Calculated properties

vdW-DF-cx gives ordered Hf$_{0.25}$Ti$_{0.75}$Si$_{2}$ [C222, orthorhombic] an electronic density of states near the Fermi level (within about 0.4 eV) of 0.363 states/eV per atom.
GGA-PBEsol predicts that neutral Hf on the W site in HfO$_{4}$W [P4/mmm, tetragonal] (24-atom host supercell) has an electronic density of states near the Fermi level (within about 0.4 eV) of 0.497 states/eV per atom.
LDA predicts that ordered Bi$_{2}$Te$_{0.25}$Se$_{0.75}$ [P3m1, trigonal] has an electronic density of states near the Fermi level (within about 0.4 eV) of 0.445 states/eV per atom.
GGA-PBEsol predicts that a neutral vacancy on the Bi sublattice in pyrite-type Bi$_{2}$Pt [Pa$\bar{3}$, cubic] (24-atom host supercell) has an electronic density of states near the Fermi level (within about 0.4 eV) of 0.435 states/eV per atom.
GGA-PBEsol gives Fe7Ni [Cmmm] an electronic density of states near the Fermi level (within about 0.4 eV) of 1.042 states/eV per atom, a spin polarisation in the vicinity of the Fermi level of -8.22 % and a largest on-site spin moment of 2.460 Bohr magnetons.
SCAN predicts that a neutral C vacancy in Ta4CN [P-3m1] (24-atom cell) has an electronic density of states near the Fermi level (within about 0.4 eV) of 0.442 states/eV per atom.
LDA gives Ba-site Rb in BaPPt [P2$_{1}$3, cubic] (sublattice concentration 1/8) an electronic density of states near the Fermi level (within about 0.4 eV) of 0.393 states/eV per atom.
GGA-PBEsol gives CNbTa [P3m1, trigonal] an electronic density of states near the Fermi level (within about 0.4 eV) of 0.370 states/eV per atom.